Ag in Fm-3m, #225, freestanding 1.85-nm-thick (100)-oriented thin film, 9 atomic layers, 300 K, current along [001]
functional: PBEsol + non-self-consistent spin-orbit coupling on rescaled r²SCAN geometries
remark: not checked against measurements
Sharvin conductance per unit width: 19.2 G₀/nm
area-normalized ballistic conductance: 0.816 ×10¹⁵ S/m²
area-normalized ballistic conductance relative to bulk: 0.938
conductivity relative to bulk at the same constant relaxation time: 0.899

W in Im-3m, #229, freestanding 0.67-nm-thick (110)-oriented thin film, 3 atomic layers, with 7 F atoms/nm² adsorbed in an ordered layer on the top face, 300 K, current along [1-1-1]
functional: PBEsol on rescaled r²SCAN geometries
remark: not checked against measurements
Sharvin conductance per unit width: 8.68 G₀/nm
area-normalized ballistic conductance: 1.00 ×10¹⁵ S/m²
area-normalized ballistic conductance relative to bulk: 1.05
conductivity relative to bulk at the same constant relaxation time: 0.672
G<sub>bal</sub>/G<sub>bal</sub>,clean along the same crystal direction: 0.675

TiN in Fm-3m, #225, freestanding 1.91-nm-thick (100)-oriented thin film, 9 atomic layers, 300 K, current along [011]
functional: RPBE on rescaled r²SCAN geometries
remark: not checked against measurements
ballistic Landauer conductance per unit width at μ − E<sub>F</sub> = -0.2 eV: 26.4 G₀/nm
ballistic Landauer conductance per unit width at μ − E<sub>F</sub> = -0.1 eV: 28.3 G₀/nm
ballistic Landauer conductance per unit width at μ − E<sub>F</sub> = +0.1 eV: 30.0 G₀/nm
ballistic Landauer conductance per unit width at μ − E<sub>F</sub> = +0.2 eV: 31.7 G₀/nm

Mo in Im-3m, #229, freestanding 0.73-nm-thick (111)-oriented thin film, 8 atomic layers, with 5.8 N atoms/nm² adsorbed in an ordered layer on the top face, 300 K, current along [10-1]
functional: RPBE on rescaled r²SCAN geometries
remark: not checked against measurements
ballistic Landauer conductance per unit width at μ − E<sub>F</sub> = -0.2 eV: 5.29 G₀/nm
ballistic Landauer conductance per unit width at μ − E<sub>F</sub> = -0.1 eV: 5.20 G₀/nm
ballistic Landauer conductance per unit width at μ − E<sub>F</sub> = +0.1 eV: 3.68 G₀/nm
ballistic Landauer conductance per unit width at μ − E<sub>F</sub> = +0.2 eV: 5.53 G₀/nm

Cu in Fm-3m, free-standing 1.86 nm thick (111) film, 9 atomic layers, with 9 F atoms/nm² adsorbed in an ordered layer on the top face, 300 K, current along [10-1]
functional: RPBE on rescaled r²SCAN geometries
remark: not checked against measurements
Sharvin conductance per unit width: 20.7 G₀/nm
area-normalized ballistic conductance: 0.840 ×10¹⁵ S/m²
area-normalized ballistic conductance relative to bulk: 0.751
conductivity relative to bulk at the same constant relaxation time: 0.590
G<sub>bal</sub>/G<sub>bal</sub>,clean along the same crystal direction: 0.744

AlCo in Pm-3m, #221, freestanding 1.8-nm-thick (110)-oriented thin film, 9 atomic layers, 300 K, current along [1-10]
functional: RPBE on rescaled PBEsol geometries
remark: not checked against measurements
ballistic Landauer conductance per unit width at μ − E<sub>F</sub> = -0.2 eV: 10.8 G₀/nm
ballistic Landauer conductance per unit width at μ − E<sub>F</sub> = -0.1 eV: 9.27 G₀/nm
ballistic Landauer conductance per unit width at μ − E<sub>F</sub> = +0.1 eV: 9.60 G₀/nm
ballistic Landauer conductance per unit width at μ − E<sub>F</sub> = +0.2 eV: 12.7 G₀/nm

Ni<sub>2</sub>Si in Pnma, #62, freestanding 0.35-nm-thick (001)-oriented thin film, 6 atomic layers, both faces Ni-terminated and cut 0.64 Å above the next Si layer, 300 K, current along [100]
functional: PBEsol on rescaled r²SCAN geometries
remark: not checked against measurements
Sharvin conductance per unit width: 3.09 G₀/nm
area-normalized ballistic conductance: 0.683 ×10¹⁵ S/m²
area-normalized ballistic conductance relative to bulk: 0.997
conductivity relative to bulk at the same constant relaxation time: 0.780

AlRu in Pm-3m, #221, freestanding 0.43-nm-thick (111)-oriented thin film, 5 atomic layers, both faces Al-terminated, 300 K, current along [10-1]
functional: r²SCAN
remark: not checked against measurements; magnetic here, unlike the bulk, perhaps spuriously; functionals differ widely on its moments
ballistic Landauer conductance per unit width at μ − E<sub>F</sub> = -0.2 eV: 4.76 G₀/nm
ballistic Landauer conductance per unit width at μ − E<sub>F</sub> = -0.1 eV: 4.81 G₀/nm
ballistic Landauer conductance per unit width at μ − E<sub>F</sub> = +0.1 eV: 4.89 G₀/nm
ballistic Landauer conductance per unit width at μ − E<sub>F</sub> = +0.2 eV: 4.40 G₀/nm

IrAl in Pm-3m, free-standing 1.06 nm thick (110) film, 5 atomic layers, with 7.9 F atoms/nm² adsorbed in an ordered layer on the top face, 300 K, current along [001]
functional: PBEsol on rescaled r²SCAN geometries
remark: not checked against measurements
Sharvin conductance per unit width: 9.37 G₀/nm
area-normalized ballistic conductance: 0.687 ×10¹⁵ S/m²
area-normalized ballistic conductance relative to bulk: 2.00
conductivity relative to bulk at the same constant relaxation time: 1.84
G<sub>bal</sub>/G<sub>bal</sub>,clean along the same crystal direction: 0.856

PtSi in Pnma, free-standing 0.84 nm thick (100) film, 12 atomic layers, both faces Si-terminated and cut 0.96 Å above the next Pt layer, 300 K, current along [010]
functional: PBEsol on rescaled r²SCAN geometries
remark: not checked against measurements
ballistic Landauer conductance per unit width at μ − E<sub>F</sub> = -0.2 eV: 6.36 G₀/nm
ballistic Landauer conductance per unit width at μ − E<sub>F</sub> = -0.1 eV: 5.91 G₀/nm
ballistic Landauer conductance per unit width at μ − E<sub>F</sub> = +0.1 eV: 5.37 G₀/nm
ballistic Landauer conductance per unit width at μ − E<sub>F</sub> = +0.2 eV: 4.75 G₀/nm

Ru in P6<sub>3</sub>/mmc, #194, freestanding 1.88-nm-thick (10-10)-oriented thin film, 16 atomic layers, both faces Ru-terminated and cut 0.78 Å above the next layer, 300 K, current along [0001]
functional: RPBE on rescaled r²SCAN geometries
remark: not checked against measurements; functionals differ widely on its moments
Sharvin conductance per unit width: 27.0 G₀/nm
area-normalized ballistic conductance: 1.10 ×10¹⁵ S/m²
area-normalized ballistic conductance relative to bulk: 0.670
conductivity relative to bulk at the same constant relaxation time: 0.426
majority-spin fraction of the ballistic conductance: 53 %

Al<sub>2</sub>Cu in I4/mcm, #140, freestanding 0.57-nm-thick (110)-oriented thin film, 5 atomic layers, both faces Al-terminated and cut 1.35 Å above the next Al layer, with 4.9 H atoms/nm² adsorbed in an ordered layer on the top face, 300 K, current along [001]
functional: r²SCAN
remark: not checked against measurements
ballistic Landauer conductance per unit width at μ − E<sub>F</sub> = -0.2 eV: 3.54 G₀/nm
ballistic Landauer conductance per unit width at μ − E<sub>F</sub> = -0.1 eV: 4.36 G₀/nm
ballistic Landauer conductance per unit width at μ − E<sub>F</sub> = +0.1 eV: 4.70 G₀/nm
ballistic Landauer conductance per unit width at μ − E<sub>F</sub> = +0.2 eV: 3.90 G₀/nm